Simulation summary

At the GGA-PBEsol level, tetragonal K2CoNiF6 (P4/mmm) (+1% biaxial strain in (001), no Poisson relaxation) (remark: doubtful: the run may have ended in a false, metastable or unconverged electronic or spin state) shows a density of states within about 0.2 eV of the Fermi level of 0.778 states/eV per atom, a spin polarisation near the Fermi level of -67.96 %, a largest spin moment on one atom of 2.609 μB, an energy relative to the unstrained cell of 0.106 meV/atom and a mean in-plane stress, positive in tension of 1.909 GPa.